DFT results

[r2SCAN] In2B3 (P21/m): V/N = 15.3 Å³/atom
[r²SCAN+rVV10] Mg2Ti2Se5 (I4/mmm): V/N = 20.8 Å³/atom
[r²SCAN+U] LiCoMnO4 (P4122): V/N = 9.3 Å³/atom
[HSE06] CrRh3O6 (P21/c): V/N = 10.0 Å³/atom
[r2SCAN] LiCr3N4 (P63/mmc): V/N = 8.0 Å³/atom
[r²SCAN+U] NaMn6O8(PO4) (I41/acd): V/N = 10.5 Å³/atom
[r²SCAN+rVV10] IrTaO5 (P21/c): V/N = 11.2 Å³/atom
[r2SCAN] LiCuFeNbO5 (C2): V/N = 11.7 Å³/atom
[r²SCAN+U] WSiO4 (I41/a): V/N = 9.2 Å³/atom
[r²SCAN+rVV10] WRhP (Pnma), no spin: V/N = 13.5 Å³/atom
[r2SCAN] Sr3ScInSb4 (P212121): V/N = 35.1 Å³/atom
[r2SCAN] Ca4As2Te (I-42d): V/N = 27.0 Å³/atom